Simulation summary

r2SCAN on r2SCAN+rVV10 geometries run on free-standing (001) slab of polar orthorhombic (Pca21) ZrO₂ with 6 cation layers, polar axis c, 1×2 cell, with 2 × (OH⁻ added on the positive face and H⁺ added on the negative face), doped with 1 Al for Zr and 1 interstitial H per 53 Å² cell, dopants in the outermost cation layer at the polarization's negative face (remark: the same calculation in r2SCAN+rVV10 missed its lab check) finished: E_seg (referenced to the film center, negative if favorable) = -1.335 eV per Al
LDA on r2SCAN+rVV10 geometries run on slab model of the monoclinic HfO₂ (1̄11) surface (P21/c, free-standing, 6 cation layers), bare, doped with 1 Al for Hf and 1 interstitial H per 44 Å² cell, dopants in the second cation layer (remark: the same calculation in r2SCAN+rVV10 missed its lab check) finished: E_seg (referenced to the film center, negative if favorable) = -0.234 eV per Al